Calculated properties

| Formula | Space group | System | Method | Result |
|---|---|---|---|---|
| K2Au2GeSe4 | - | (010) film, about 10 Å thick (on the ordered crystal's own axes), with Te for the outermost Se | HSE06@PBE | ionization potential 5.57 eV |
| Nb2Br3Cl5 | P1 | - | vdW-DF-cx | cell volume per atom 24.7 Å³/atom |